First-principles data

formula	space group	case	theory	remark	energy of formation [eV]
Cd$_{2}$Hg$_{4}$Se$_{3}$Te$_{3}$	Cm	neutral missing Te atom (next to 1 Cd and 3 Hg), 36-atom supercell, elemental reference states	HSE06 hybrid DFT	doubtful: it includes the strain energy of another functional's geometry	1.70
TaNbMoAl$_{9}$	Cm	neutral Nb-on-Al antisite defect (next to 8 Al, 2 Mo and 2 Ta), 36-atom supercell, elemental reference states	HSE06 hybrid DFT	doubtful: it includes the strain energy of another functional's geometry	0.91
Sc2NiGa	P4/mmm	neutral Ga vacancy, 32-atom cell, from the pure elements	HSE06 hybrid DFT	doubtful: it includes the strain energy of another functional's geometry	1.68
Y2Co2Ga	P4/mbm	neutral Co interstitial, 30-atom cell, from the pure elements	HSE06 hybrid DFT	doubtful: it includes the strain energy of another functional's geometry	1.26